First-principles data

alpha-GaN, nearest-neighbor N_i–N_i pair, charge +1, spin 1/2, about C1 symmetry, nucleus: Ga with 4 N at 1.93 to 1.95 Å, 2.85 Å from the atom with the most spin / HSE06 (remark: the isotropic part lacks core polarization) / isotropic ⁶⁹Ga hyperfine coupling a: 83.5 MHz / axial ⁶⁹Ga hyperfine coupling b (A∥ = a + 2b): 6.63 MHz